Calculated properties

NbMnFeAl in F4̄3m
functional: LDA
remark: doubtful: it includes the strain energy of another functional's geometry
formation energy: -0.34 eV/atom

K₂MgSnTe₄ in I4̄2m
functional: SCAN
remark: doubtful: it includes the strain energy of another functional's geometry
formation energy: -0.85 eV/atom

Hg₃Zn₃S₄Te₂ in Cm
functional: vdW-DF-C09
remark: doubtful: it includes the strain energy of another functional's geometry
formation energy: -0.42 eV/atom

BeP₂ in C2/c
functional: r²SCAN
formation energy: -0.40 eV/atom

YLuHf4C3N3 in P2/m
functional: PBEsol
formation energy: -1.44 eV/atom

Cd₃HgS₄ in Amm2
functional: WC
formation energy: -0.63 eV/atom

MnPd₃PtZn₃ in Pmmm
functional: LDA
remark: doubtful: it includes the strain energy of another functional's geometry
formation energy: -0.45 eV/atom

MgLu₂B₆ in P6/mmm
functional: r2SCAN+SOC
formation energy: -0.57 eV/atom

NaSrLaF₆ in P3
functional: SevenNet-0 (machine-learned potential)
formation energy: -3.76 eV/atom

Zn₃STe₂ in Imm2
functional: SevenNet-0+D3(BJ) (machine-learned potential)
formation energy: -0.51 eV/atom

Ag3VSe4 in P-43m
functional: r²SCAN
formation energy: -0.40 eV/atom

Cd₄SeSPo₂ in I4̄
functional: PBEsol
formation energy: -0.37 eV/atom

Nb₂IrPd in P4/mmm
functional: PBEsol
formation energy: -0.46 eV/atom

LiSr₄Ta₃O₁₂ in Im3̄m
functional: r²SCAN
formation energy: -3.22 eV/atom

Hf₄NiSn in P4/mcc
functional: SevenNet-0 (machine-learned potential)
formation energy: -0.30 eV/atom

Ag₆Au₂Al in Immm
functional: AM05
remark: doubtful: it includes the strain energy of another functional's geometry
formation energy: -0.09 eV/atom

Al₈P₅BiAs₂ in Pm
functional: vdW-DF2
remark: doubtful: it includes the strain energy of another functional's geometry
formation energy: -0.66 eV/atom

Hf₃ZrSe₅Te₃ in Cm
functional: rev-vdW-DF2
formation energy: -1.24 eV/atom

Y₄Pt₆ZnPdCd₄ in Cm
functional: vdW-DF2
remark: doubtful: it includes the strain energy of another functional's geometry
formation energy: -0.80 eV/atom

RuRh₄ in R3̄m
functional: r2SCAN+SOC
formation energy: 0.01 eV/atom

Sn₂BiSbTe₅ in Cm
functional: PBEsol
formation energy: -0.17 eV/atom

LiScRu₂O₆ in Pmc2₁
functional: r²SCAN
formation energy: -1.96 eV/atom

Rb₂CaZn₂Se₄ in C2/m
functional: r²SCAN
formation energy: -1.39 eV/atom

Sc₅ZrIn₄ in P4/mmm
functional: SevenNet-l3i5 (machine-learned potential)
remark: doubtful: it relaxed to a cell whose proportions differ from the given one's by over 8%
formation energy: -0.37 eV/atom

MgSc4Zr in P4/mmm
functional: PBEsol
formation energy: 0.01 eV/atom

YAgSe₂ in P2₁2₁2₁
functional: optB88-vdW
remark: doubtful: it includes the strain energy of another functional's geometry
formation energy: -1.33 eV/atom

MnNiSn in P6₃/mmc
functional: MACE-MPA-0 (machine-learned potential)
formation energy: -0.11 eV/atom

AgPS in Pnma
functional: SevenNet-0 (machine-learned potential)
formation energy: -0.12 eV/atom

Sc₃Pd₂Ga₄ in P6̄
functional: HSE06
formation energy: -0.91 eV/atom

Na₅AuBrCl₃ in Cm
functional: PET-MAD-S 1.6 (machine-learned potential)
formation energy: -1.65 eV/atom

Cs₄RuO₄ in I4/m
functional: r2SCAN+D3(BJ)
remark: not the ground state; doubtful: it includes the strain energy of another functional's geometry
formation energy: -1.39 eV/atom

RbNaCdSe₂ in Cccm
functional: vdW-DF-cx
formation energy: -1.06 eV/atom